Calculated properties

With r²SCAN, we obtain for CoZnSb (space group F-43m) a wavelength (dip in reflectance) of 480 nm and a reflectance (dip in reflectance) of 38 %.
Calculations on orthorhombic Sc2SnAs (space group Cmcm) with r²SCAN yield a wavelength (dip in reflectance) of 470 nm and a reflectance (dip in reflectance) of 41 %.
With r2SCAN+rVV10, we obtain for monoclinic PtRhSe4 (space group P2/m) a wavelength (dip in reflectance) of 720 nm and a reflectance (dip in reflectance) of 47 %.
With r²SCAN, we obtain for hexagonal BaMgCu (space group P-62m) a wavelength (dip in reflectance) of 400 nm and a reflectance (dip in reflectance) of 43 %.
Calculations on rhombohedral Cu3GaTe4 (space group R3m) with r2SCAN+rVV10 yield a wavelength (dip in reflectance) of 550 nm and a reflectance (dip in reflectance) of 16 %.
Calculations on hexagonal Ti6Sn2As (space group P-62m) with r²SCAN yield a wavelength (dip in reflectance) of 570 nm and a reflectance (dip in reflectance) of 44 %.
Calculations on ZrAsSe (space group Immm) with r²SCAN yield a wavelength (dip in reflectance) of 440 nm and a reflectance (dip in reflectance) of 41 %.
Calculations on CuAg2Zn (space group P4mm) with r²SCAN yield a wavelength (dip in reflectance) of 400 nm and a reflectance (dip in reflectance) of 33 %.